Computed values

tetragonal CdSr$_2$H$_6$ (I4/mmm) by MS2 → V/N 12.9 A^3/atom
triclinic C$_9$H$_6$FeO$_8$ (P$\bar{1}$), under an applied pressure of 0.5 GPa by r2SCAN+D3(BJ) → longest C bond length in the first coordination shell 1.344 Å, ΔV/V -4.035 %
CdSn2HgSe4 (P2/m) by PET-OMat-S (machine-learned potential) → softest optical mode frequency at q = 0 (negative if unstable) 28.63 cm^-1
orthorhombic Ge$_2$H$_6$O$_2$S (Cmcm), ε_[010] = -2.25%, uniaxial by PBEsol+D3(BJ) (remark: doubtful) → harmonic average of the effective mass of holes over crystal directions 1.443 m₀
Mg3Cu2Zn2P4 (P-3m1), -1.6% uniaxial strain along [11-20] by HSE06 → calculated electronic band gap 0.00 eV
orthorhombic AgNi$_7$ (Fmm2) by PET-OMat-S (machine-learned potential) → heat of formation 0.16 eV atom⁻¹
trigonal IrRu$_3$ (P3m1), -2.4% (0001) biaxial strain by PET-OMAD-S (machine-learned potential) → V/N 13.0 A^3/atom
double perovskite tricalcium tungstate, (100) plane strained biaxially by +1.5%, remaining dimensions unchanged by Hartree-Fock → calculated lowest direct bandgap 13.03 eV